TbAgPb (P63mc) by r2SCAN (remark: 4f moments left out) -> net moment 0.00 μB/atom
chalcopyrite cadmium silicon diarsenide by r2SCAN -> binding energy of a hydrogen-like donor 5.5 meV, orbital radius of a hydrogen-like donor 94.1 Å, static permittivity that screens a point charge 13.9